Computed values

TASK predicts that InAl3Se4 in P63mc, hexagonal has a CBM effective mass of 0.57 mₑ.
SOGGA predicts that Co7Ag in P-6m2, hexagonal has a magnetization M of 1.4 μ_B/atom.
r2SCAN meta-GGA gives RbMgCrF6 in P312, trigonal a V/N of 16 Å³ per atom.
PET-OMAD-S (machine-learned potential) predicts that LaPdPb in P-6m2 has a Voigt–Reuss–Hill shear modulus of 11.61 GPa, a Hill Young's modulus E_H of 33.04 GPa, an elastic stiffness coefficient c11 of 113.0 GPa, an elastic stiffness coefficient c12 of 108.0 GPa, an elastic stiffness coefficient c13 of 46.44 GPa and an elastic stiffness coefficient c33 of 71.12 GPa.
DFT (PBEsol) gives Fe in Fm-3m, cubic (+1.5% [111] uniaxial strain, lateral dimensions fixed) a mean distance to the closest neighbouring atom of 2.410 Å, a d_min(Fe–first shell) of 2.410 Å and a maximum distance from Fe to its first-shell neighbors of 2.434 Å.
r2SCAN+D4 gives C6H8S4 in P1 (at 4 GPa) a V/N of 11 Å³ per atom.
HSE06 hybrid DFT predicts that Fe3CoPdMn in P3m1, trigonal (at 20 GPa) has a V/N of 12 Å³ per atom.
r2SCAN meta-GGA predicts that TaMoAsP in Imm2, orthorhombic (under uniaxial strain of +1.5% in the [100] direction) has a length of lattice vector a of 3.359 Å, a unit-cell parameter b of 3.360 Å, a c of 11.35 Å, a calculated density of 9.925 g/cm3, a mean distance to the closest neighbouring atom of 2.515 Å and a d_min(Ta–first shell) of 2.532 Å.
rVV10 gives Li2ReCl6 in P-31m, trigonal (remark: not the ground state; doubtful) a harmonic average of the effective mass of holes over crystal directions of 3.243 mₑ.
rVV10 gives C6H12N2PdS4 in P-1, triclinic (at 3 GPa) a harmonic average of the effective mass of holes over crystal directions of 2.189 mₑ.
SOGGA predicts that Cu2HgSnTe4 in I-42m (+2.4% uniaxial strain along [001]) has a strain energy E_s of 1.732 meV per atom and a uniaxial stress σ (positive in tension) of 0.846 GPa.
DFT (PBEsol) predicts that IrNiZn6 in Pmm2, orthorhombic has a Debye temperature from elastic constants of 319.5 K.
HSE06 hybrid DFT predicts that SrPb2Te3 in P-3m1, trigonal (in the unit cell of SrSn2Te3) has a CBM effective mass of 0.19 mₑ.
DFT-LDA predicts that Mg2Cd2HgTe5 in Cm, monoclinic (biaxially strained by +2% in the (001) plane) has a CBM effective mass of 0.08 mₑ.
DFT-LDA predicts that C26H26S2 in P-1, triclinic (at 1 GPa) has a calculated direct band gap of 2.206 eV.
PET-OMat-S (machine-learned potential) predicts that Co3CuAl3 in R3m, rhombohedral has a ΔH_f of -0.1 eV per atom.